intermetallic La<sub>2</sub>Ni<sub>16</sub>In in R3m
functional: r2SCAN meta-GGA
cell volume per atom: 13.2 Å^3/atom

intermetallic Ti<sub>2</sub>MoSn in Cmcm
functional: r2SCAN meta-GGA
maximum ρλ over the transport axes: 41.9 ×10⁻¹⁶ Ω m²

La2PtZn3Ge4 in P-4m2
functional: r2SCAN meta-GGA
D(E<sub>F</sub>): 0.31 per eV per atom

C<sub>14</sub>H<sub>13</sub>N<sub>5</sub>OZn in P-1
functional: r2SCAN+rVV10
electron DOS mass m<sub>de</sub>: 3.4 m₀
effective density of states in the conduction band at room temperature: 1.5e+20 per cm³
energy difference between the first and second conduction bands: 0.11 eV
m<sub>h</sub>*: 5.5 m₀
m<sub>h</sub>* (DOS): 8.4 m₀
effective valence band density of states (300 K): 6.1e+20 per cm³

CaMnCoGe<sub>2</sub> (calcium manganese cobalt germanide) in I-4m2
functional: HSE06 hybrid DFT
computed band gap: 0.00 eV

CaLaRh4Ge4 in P4/mmm
functional: r2SCAN meta-GGA
electric field gradient (EFG) V<sub>zz</sub> at calcium nuclei: -1.73 ×10²¹ V/m²
EFG asymmetry parameter η at the Ca site: 0.00
abs(C<sub>Q</sub>) for Ca: 1.70 MHz
highest NQR transition frequency for Ca: 0.365 MHz
electric field gradient (EFG) V<sub>zz</sub> at lanthanum nuclei: -7.92 ×10²¹ V/m²
EFG asymmetry parameter η at the La site: 0.00

theta-Al<sub>2</sub>O<sub>3</sub> in C2/m
functional: r2SCAN meta-GGA
effective mass m<sub>n</sub>* for electrons 36° away from the c axis: 0.39 m₀
electron effective mass m<sub>e</sub>* along the b direction: 0.40 m₀
electron effective mass at 36° from the normal to the bc plane: 0.41 m₀

CuTi<sub>2</sub>O<sub>5</sub> (copper titanium oxide) in C2/c
functional: r2SCAN+U
electric field gradient (EFG) V<sub>zz</sub> at copper nuclei: -20.5 ×10²¹ V/m²
EFG asymmetry parameter η at the Cu site: 0.50
abs(C<sub>Q</sub>) for Cu: 109 MHz
highest NQR transition frequency for Cu: 56.9 MHz
electric field gradient (EFG) V<sub>zz</sub> at titanium nuclei: 2.31 ×10²¹ V/m²
EFG asymmetry parameter η at the Ti site: 0.14

Cu<sub>2</sub>O(SeO<sub>4</sub>) in C2/m
functional: r2SCAN meta-GGA
electron DOS mass m<sub>de</sub>: 12 m₀
effective density of states in the conduction band at room temperature: 1e+21 per cm³
energy distance to the next-lowest conduction band with the same spin orientation: 0.00 eV
m<sub>h</sub>*: 15 m₀
m<sub>h</sub>* (DOS): 12 m₀
effective valence band density of states (300 K): 1.1e+21 per cm³

intermetallic V<sub>6</sub>Mo<sub>3</sub>Ru in P2<sub>1</sub>/m
functional: r2SCAN meta-GGA
ω<sub>p</sub>: 5.10 eV
RMS Fermi velocity: 4.72 ×10⁵ m/s
resistivity–mean free path product (ρλ): 9.63 ×10⁻¹⁶ Ω m²
lowest plasma frequency ω<sub>p</sub>: 4.83 eV
Drude plasma energy (maximum over directions): 5.39 eV
ρλ along the most favorable axis: 8.75 ×10⁻¹⁶ Ω m²

Cs<sub>4</sub>AgAuF (cesium silver gold fluoride) in P2<sub>1</sub>/m
functional: r2SCAN meta-GGA
cell volume per atom: 49.5 Å^3/atom

CaLaAuSi3 in #69
functional: r2SCAN meta-GGA
Ca 3d projected DOS at the Fermi level (states/eV per Ca atom): 0.46
La 5d projected DOS at the Fermi level (states/eV per La atom): 0.86
La 4f projected DOS at the Fermi level (states/eV per La atom): 0.077
Au 5d projected DOS at the Fermi level (states/eV per Au atom): 0.059
Si 3p projected DOS at the Fermi level (states/eV per Si atom): 0.15